rhombohedral MnNiSe2 (R3m) by rev-vdW-DF2 -> E_form -0.31 eV atom⁻¹
trigonal RuIr (P-3m1) by r²SCAN -> E_form -0.02 eV atom⁻¹
pyrochlore Lu2Zr2O7 (Fd-3m) by r2SCAN+rVV10 -> E_form -3.77 eV atom⁻¹
trigonal AlB2P2As (P3m1) by PBE+D3(BJ) (remark: doubtful: it includes the strain energy of another functional's geometry) -> E_form -0.14 eV atom⁻¹